- amorphous InGaZnO4, O atom (bonded to 1 In, 1 Ga and 1 Zn; 3.58 Å from the defect) at interstitial H (charge -1; as a hydroxyl; nearest metals Ga at 2.3 Å, In at 2.8 Å, In at 2.9 Å, In at 3.2 Å and In at 3.3 Å): r²SCAN (remark: not checked against measurements; a learned potential made the glass; it may ionize in a larger cell; metals trap two of the electrons, and in HSE06 such forms are almost never as stable as charge +1; without the cell's charged background, about 0.2 eV higher per unit of positive charge; with the core hole its sign may differ) initial-state O 1s core-level binding energy shift relative to the O average in the defect-free film 0.09 eV, initial-state O 1s core-level binding energy shift relative to the same atom in the defect-free structure -0.01 eV